First-principles data

With PBE+D3(BJ), we obtain for Tl₃Al₂GaSe₅Te in Cm, monoclinic a formation energy of -0.4 eV per atom.
With PET-OMat-S (machine-learned potential), we obtain for W₂MoSi₆ (001) in C222, orthorhombic (6.6 Å thin film) a surface energy of 1.8 J/m².
With PET-MAD-S 1.6 (machine-learned potential), we obtain for Zr₃CN₂ in Immm, orthorhombic a formation energy of -1.7 eV per atom.
Calculations on NiCu2Al3 in P2/m with r2SCAN yield a density of states within about 0.4 eV of the Fermi level of 0.192 states/eV per atom.
Calculations on a (0001) thin film of Co (thickness ≈ 14 Å, Ni substituted for the outermost Co) with PBE yield a calculated band gap of 0.0 eV.
Calculations on a neutral missing S atom in a sheet of SnS₂ (36-atom simulation cell) with PBE (remark: doubtful) yield an electron affinity of 5.2 eV.
With PBEsol, we obtain for the (11-20) surface of WMoN2 in P3m1 (7.3 Å film) a mean distance to the nearest neighbour of 1.977 Å, a distance between the film's outermost nuclei of 6.166 Å and a shortest distance between two atoms of 1.927 Å.
Calculations on wurtzite InSb (112̄0) (4.7 Å thin film) with PET-OMat-S+D3(BJ) (machine-learned potential) yield a surface energy of 0.5 J/m².